Calculated properties

Formula, Space group, Theory, Magnetic moment [μB per atom]
Th2O2Te3, P4mm, DFT-PBEsol, 0.00
SnMgBa, P4/nmm, DFT (LDA), 0.00